Simulation summary

According to r²SCAN, the neutral point defect Vac$_\text{N}$ (site 8 of 8) in monoclinic Al$_2$Ga$_3$In$_3$N$_8$ [Pm] (32-atom cell, from the pure elements) has a defect formation energy of 3.29 eV. According to LDA, the neutral point defect In$_\text{Al}$ (next to 4 P) in trigonal Al$_3$In$_3$P$_2$As$_4$ [P3m1] (48-atom cell, from the pure elements) (remark: doubtful: it includes the strain energy of another functional's geometry) has a defect formation energy of 0.48 eV. According to GGA-PBEsol, the neutral point defect Cu$_\text{i}$ in triclinic Sn$_2$CuAu [P1] (24-atom cell, from the pure elements) has a defect formation energy of 0.19 eV. According to WC, the neutral point defect H$_\text{i}$ in tetragonal AlGaAu$_2$Ba [I$\bar{4}$m2] (25-atom cell, from the pure elements) (remark: doubtful: it includes the strain energy of another functional's geometry) has a defect formation energy of -0.45 eV. According to HSE06, the neutral point defect Vac$_\text{Pt}$ (next to 4 Pt, 4 Ta and 4 Zn) in tetragonal Zn$_3$Pt$_4$Ta [P4/mmm] (32-atom cell, from the pure elements) (remark: doubtful: it includes the strain energy of another functional's geometry) has a defect formation energy of 2.89 eV. According to GGA-PBEsol, the neutral point defect Au$_\text{i}$ in trigonal AlAu$_6$La$_2$ [P$\bar{3}$m1] (27-atom cell, from the pure elements) has a defect formation energy of 0.99 eV. At the r²SCAN level, the neutral point defect Vac$_\text{N}$ (site 5 of 5) in rhombohedral Al$_3$B$_2$N$_5$ [R3m] (40-atom cell, from the pure elements) shows a defect formation energy of 5.74 eV. At the GGA-PBEsol level, the neutral point defect Va$_\text{H}$ in gamma-VH$_2$ (24-atom cell, V-rich) shows a defect formation energy of 0.10 eV. According to r²SCAN, the neutral point defect Sr$_\text{Mg}$ in rhombohedral Al$_8$MgSr$_3$ [R3m] (48-atom cell, from the pure elements) has a defect formation energy of -1.15 eV. According to r²SCAN, the neutral point defect Vac$_\text{In}$ (next to 2 As, 1 P and 1 Sb) in monoclinic In$_5$P$_3$AsSb [Cm] (30-atom cell, from the pure elements) has a defect formation energy of 2.64 eV. According to GGA-PBEsol, the neutral point defect Ta$_\text{Mo}$ in monoclinic MoNbTaP$_3$ [Cm] (36-atom cell, from the pure elements) has a defect formation energy of -0.66 eV. According to LDA, the neutral point defect In$_\text{Ga}$ (site 2 of 2) in orthorhombic Ga$_2$InP$_3$ [Pmn2$_1$] (24-atom cell, from the pure elements) (remark: doubtful: it includes the strain energy of another functional's geometry) has a defect formation energy of 0.39 eV.